First-principles data

an O vacancy with added 2 H near the interface of amorphous SiO2 on β-Ga2O3(-201) (1.0 Å into the β-Ga2O3 from interface 1) was studied in HSE06 (remark: one site in one model), where its net spin moment (charge state 0) equals 0.00 μB.

a single Ir adatom on a MoSe2 monolayer was studied in HSE06//r²SCAN+rVV10 (remark: the same calculation in r2SCAN+rVV10 missed its lab check on barriers), where its hopping diffusion barrier in the easiest direction equals 1.088 eV.

F_i diffusion in Ta4N3 (No. 139) (via kick-out of N by F, at the rate-limiting saddle point for 3D diffusion, F coordinated by 3 Ta and 3 N, host N off-lattice) was studied in r2SCAN, where its Bader charge of F equals -0.82 e and its Bader volume of F equals 7.7 Å³.

A surface W atom (bonded to 10 W, and to 2 Cl of the adsorbate; 0.1 Å above the adsorbate-free surface's top heavy atom) beside the adsorbed product of the step WCl4* → WCl3* + Cl* (earlier: WCl5 dissociates at its bond to Cl) on adsorbate-free W (110) facet (coverage 0.88 × 10¹⁴ cm⁻²) was studied in r²SCAN on r²SCAN+rVV10 geometries (remark: the product may have lower forms), where its Bader charge of W (ground state) equals 0.24 e and its Bader charge of W (with the core hole, counting its charge) equals -0.29 e.

CH4 adsorbed on Al/Ir-terminated IrAl(110) precovered with 7.8 CH3 per nm² (1.02 nm² cell) was studied in RPBE//rev-vdW-DF2 (remark: the same calculation in rev-vdW-DF2 missed its lab check on clean surfaces), where its adsorption energy (negative if bound) equals 0.04 eV and its change in adsorption energy from the clean surface (positive if weaker) equals -0.01 eV.

An O atom (neighbours Ga at 1.87 Å (which has 4 O), Zn at 1.99 Å (4 O), Zn at 2.01 Å (3 O), Zn at 2.05 Å (5 O); 3.15 Å from the defect) at an O vacancy holding one H (charge +1; as H on metal; the missing O was bonded to 2 Ga and 1 Zn; nearest metals Ga at 1.7 Å, Zn at 2.0 Å, Ga at 2.9 Å, Zn at 3.1 Å and Ga at 3.4 Å) in amorphous ternary oxide containing gallium and zinc in a mole ratio of 1 to 5 was studied in r2SCAN (remark: not checked against measurements; a learned potential made the glass; without the cell's charged background, about 0.2 eV higher per unit of positive charge; with the core hole its sign may differ), where its initial-state O 1s binding-energy shift (relative to its element's mean in the defect-free film) equals 0.36 eV and its initial-state O 1s binding-energy shift (relative to the same atom without the defect) equals 0.81 eV.

Within HSE06 on r²SCAN geometries, an H on metal at an O vacancy holding one H (charge +1) in amorphous In-Ga-Zn oxide (In:Ga:Zn = 1:1:4) (remark: such values missed their lab check, which had only other elements; a learned potential made the glass; some sites include a lasting rearrangement of the glass) is found to have a size of the quadrupole coupling C_Q of ²H (mean over the 3 sites where it's bonded to 3 Zn) of 0.041 MHz.

The 14 O atoms (those within 4 Å of the defect) at interstitial H (charge -1; as H on metal; nearest metals In at 1.8 Å, In at 2.1 Å, Zn at 3.0 Å, In at 3.1 Å and In at 3.4 Å) in amorphous In-Ga-Zn oxide (In:Ga:Zn = 4:1:1) was studied in r2SCAN (remark: not checked against measurements; a learned potential made the glass; usually not the lowest form at this charge; without the cell's charged background, about 0.2 eV higher per unit of positive charge), where its mean initial-state O 1s binding-energy shift (relative to the same atoms without the defect) equals -0.11 eV.